PBEsol gives a neutral Al vacancy (V_Al) (site 4 of 4) in CuAl₇ (C2/m) (24-atom cell, Al-rich) a formation energy of 0.81 eV.
PBE predicts that a neutral Mo vacancy (V_Mo) (site 1 of 4) in W₃Mo₅ (Pmmm) (32-atom cell, W-rich) (remark: doubtful) has a formation energy of 2.94 eV.
r2SCAN+D3(BJ) gives neutral Se on the Mo site (Se_Mo) (site 4 of 4) in Mo₄Se₅S₃ (P1) (24-atom cell, from the pure elements) a formation energy of 5.91 eV.
r2SCAN predicts that a neutral Sb vacancy (V_Sb) in CuAl2-type CrSb₂ (24-atom cell, Cr-rich) (remark: doubtful: it includes the strain energy of another functional's geometry) has a formation energy of 0.28 eV.
r2SCAN predicts that a neutral O vacancy (site 2 of 8) in Ge2SnSiO8 (P1) (36-atom cell, from the pure elements) has a formation energy of 3.17 eV.
PBEsol gives a neutral H interstitial defect (Hᵢ) in Mg₃ZnO₄ (Pm-3m) (32-atom cell, from the pure elements) (remark: doubtful: it includes the strain energy of another functional's geometry) a formation energy of 2.82 eV.
r2SCAN predicts that a neutral N vacancy in rock-salt ZrN (Fm-3m) (32-atom cell, Zr-rich) has a formation energy of -0.33 eV.
SevenNet-l3i5 (machine-learned potential) predicts that neutral As on the In site (As_In) in InGaAlAs₃ (P3m1) (24-atom cell, from the pure elements) has a formation energy of 0.86 eV.
LDA gives neutral interstitial vanadium in WVS₄ (P-6m2) (24-atom cell, from the pure elements) (remark: doubtful: it includes the strain energy of another functional's geometry) a formation energy of -1.18 eV.
MACE-MPA-0 (machine-learned potential) gives a neutral Ga vacancy (V_Ga) in GaAlO₃ (R32) (40-atom cell, from the pure elements) a formation energy of 8.88 eV.
SevenNet-0 (machine-learned potential) predicts that a neutral Cu vacancy in LaCu2 (P6/mmm) (36-atom cell, La-rich) has a formation energy of 0.32 eV.
Stillinger-Weber (force field) predicts that a neutral monovacancy (V_Si) in Si (32-atom cell, from the pure elements) (remark: doubtful: the cell's symmetry or starting geometry may have kept it from a lower structure) has a formation energy of 4.34 eV. In the lab, Si (Fd-3m) shows a vacancy formation energy of 3.6 eV (EPR).
r2SCAN predicts that a neutral Zr vacancy (V_Zr) (site 3 of 3) in Zr₁₀Al₆O (P-31m) (34-atom cell, from the pure elements) (remark: doubtful: it includes the strain energy of another functional's geometry) has a formation energy of 2.29 eV.
PBEsol gives a neutral Ge-on-Pb antisite (site 2 of 3) in Pb3GeSi3C5 (P3m1) (36-atom cell, from the pure elements) (remark: doubtful: it includes the strain energy of another functional's geometry) a formation energy of -2.06 eV.
r2SCAN predicts that a neutral C interstitial defect (Cᵢ) in LiMnAs (P4/nmm) (24-atom cell, from the pure elements) (remark: doubtful: it includes the strain energy of another functional's geometry) has a formation energy of 2.49 eV.
MACE-MPA-0+D3(BJ) (machine-learned potential) predicts that a neutral Ge vacancy (V_Ge) in HfGeO₄ (Cmmm) (24-atom cell, from the pure elements) has a formation energy of 10.72 eV.
r2SCAN gives a neutral P vacancy (V_P) (site 2 of 3) in In₄AlP₃Sb₂ (Cm) (30-atom cell, from the pure elements) a formation energy of 2.99 eV.
PBE gives neutral P on the Sb site (P_Sb) (next to 4 Al) in Al₃InP₂Sb₂ (P1) (32-atom cell, from the pure elements) a formation energy of -0.57 eV.
MACE-MPA-0 (machine-learned potential) predicts that a neutral H interstitial defect (Hᵢ) in cubic Laves phase LuAl₂ (24-atom cell, Al-rich) has a formation energy of 0.08 eV.
AM05 predicts that neutral Ag on the Sr site (Ag_Sr) in SrAg₂Ge₂ (I4/mmm) (25-atom cell, from the pure elements) (remark: doubtful: it includes the strain energy of another functional's geometry) has a formation energy of 3.85 eV.
PBE predicts that neutral interstitial Al (Alᵢ) in In₅AlN₆ (P3m1) (36-atom cell, from the pure elements) (remark: doubtful: it includes the strain energy of another functional's geometry) has a formation energy of 2.69 eV.
PET-MAD-S 1.6 (machine-learned potential) gives a neutral Nb vacancy (V_Nb) (next to 2 Nb, 8 Si and 2 Ti) in Nb₃Ti₅Si₈ (Cmmm) (32-atom cell, from the pure elements) a formation energy of 1.25 eV.
LDA gives neutral interstitial Si (Siᵢ) in SiO₂ (I4/mcm) (24-atom cell, Si-rich) (remark: doubtful: it includes the strain energy of another functional's geometry) a formation energy of 3.42 eV.
SevenNet-0 (machine-learned potential) predicts that a neutral As vacancy in Al4P3As (Amm2) (under -1% of biaxial strain in the (001) plane, 32-atom cell, from the pure elements) has a formation energy of 3.39 eV.
PET-OMat-S (machine-learned potential) predicts that a neutral Mg vacancy (V_Mg) (next to 6 Br) in Mg₂FeClBr₅ (P3m1) (36-atom cell, from the pure elements) (remark: doubtful: it includes the strain energy of another functional's geometry) has a formation energy of 5.62 eV.
PBE predicts that a neutral Ni vacancy in TiNiSi2 (P4/mmm) (32-atom cell, from the pure elements) (remark: doubtful: it includes the strain energy of another functional's geometry) has a formation energy of 0.93 eV.
PBEsol predicts that a neutral Ti vacancy (V_Ti) in B2 TiZn (32-atom cell, Zn-rich) has a formation energy of 1.58 eV.
r2SCAN predicts that a neutral Mn vacancy (V_Mn) in CsMn₂P₂ (I4/mmm) (25-atom cell, from the pure elements) (remark: doubtful: it includes the strain energy of another functional's geometry) has a formation energy of 1.36 eV.
vdW-DF-cx gives neutral interstitial Ga (Gaᵢ) in GaAlAs₂ (R3m) (32-atom cell, from the pure elements) (remark: doubtful: it includes the strain energy of another functional's geometry) a formation energy of 2.59 eV.
r2SCAN gives a neutral Cu interstitial defect (Cuᵢ) in InGa₄AlSb₆ (R3) (24-atom cell, from the pure elements) (remark: doubtful) a formation energy of 1.56 eV.
r2SCAN+rVV10 predicts that a neutral Sn vacancy (V_Sn) (site 4 of 5) in CdSn₅S₆ (Pm) (24-atom cell, from the pure elements) has a formation energy of 1.47 eV.
SevenNet-0 (machine-learned potential) gives a neutral Sc vacancy in Y2ScAlN4 (R3m) (32-atom cell, from the pure elements) a formation energy of 8.09 eV.